Computed values

Q: What does DFT (PBEsol) give for CuAgSn [P4/nmm] (on the lattice of CuInSn)?
A: The resistivity times mean free path, ρλ (along c) is 12.13 10⁻¹⁶ Ω m².

Task: estimate the DFT (r2SCAN) result for tetragonal HfPdZnSi₂ [I-4m2, no. 119].
Answer: resistivity times mean free path, ρλ (along c) 41.06 10⁻¹⁶ Ω m²

Task: estimate the DFT (r2SCAN) result for rhombohedral HfZrVN₂ [R3m, no. 160] (at the lattice parameters of HfZrNbN₂).
Answer: resistivity times mean free path, ρλ (along c) 9.038 10⁻¹⁶ Ω m²

Task: estimate the DFT (PBEsol) result for tetragonal Ti₂Pd₃Ag [P4mm, no. 99] (at the lattice parameters of Hf₂Pd₃Ag).
Answer: resistivity times mean free path, ρλ (along c) 29.59 10⁻¹⁶ Ω m²

Q: What does DFT (r2SCAN) give for tetragonal SrScSb [P4/nmm, no. 129]?
A: The resistivity times mean free path, ρλ (along c) is 44.06 10⁻¹⁶ Ω m².

Q: What does DFT (r2SCAN) give for tetragonal Ca₄CuZn [P4/mmm, no. 123] (at the lattice parameters of Ca₄AuZn)?
A: The resistivity times mean free path, ρλ (along c) is 13.82 10⁻¹⁶ Ω m².

Q: What does DFT (r2SCAN) give for tetragonal YGaSi₂ [P4/mmm, no. 123]?
A: The resistivity times mean free path, ρλ (along c) is 9.336 10⁻¹⁶ Ω m².

Task: estimate the DFT (PBEsol) result for tetragonal ordered Sr₀.₅Ca₁.₅Zn [P4/mmm, no. 123].
Answer: resistivity times mean free path, ρλ (along c) 19.84 10⁻¹⁶ Ω m², Poisson's ratio (Hill average) 0.216, longitudinal speed of sound in a polycrystal 3.925 km/s, transverse speed of sound in a polycrystal 2.363 km/s and elastic Debye temperature 249.0 K

Task: estimate the DFT (r2SCAN) result for tetragonal Ta₂Pd [I4/mcm, no. 140].
Answer: resistivity times mean free path, ρλ (along c) 9.419 10⁻¹⁶ Ω m²

Q: What does DFT (r2SCAN) give for trigonal PdNiAgIn₂ [P3m1, no. 156] (external pressure of 12 GPa)?
A: The resistivity times mean free path, ρλ (along c) is 9.604 10⁻¹⁶ Ω m².

Task: estimate the DFT (PBEsol) result for trigonal SrMgCu₂Si₂ [P-3m1, no. 164] (at the lattice parameters of SrMgPt₂Si₂).
Answer: resistivity times mean free path, ρλ (along c) 17.89 10⁻¹⁶ Ω m²

Q: What does DFT (r2SCAN) give for tetragonal Ru₃Zn [I4/mmm, no. 139]?
A: The resistivity times mean free path, ρλ (along c) is 16.27 10⁻¹⁶ Ω m².

Task: estimate the DFT (PBEsol) result for Pt4GaSn [P4/mmm].
Answer: resistivity times mean free path, ρλ (along c) 8.896 10⁻¹⁶ Ω m² and Poisson's ratio (Hill average) 0.403

Task: estimate the DFT (r2SCAN) result for tetragonal ordered Sr₁.₅Ca₀.₅Zn [P4/mmm, no. 123].
Answer: resistivity times mean free path, ρλ (along c) 26.95 10⁻¹⁶ Ω m²

Task: estimate the DFT (PBEsol) result for SrMgCu2Zn2 [P-3m1].
Answer: resistivity times mean free path, ρλ (along c) 24.81 10⁻¹⁶ Ω m²

Q: What does DFT (r2SCAN) give for tetragonal YAu₃Ge [P4mm, no. 99]?
A: The resistivity times mean free path, ρλ (along c) is 12.96 10⁻¹⁶ Ω m².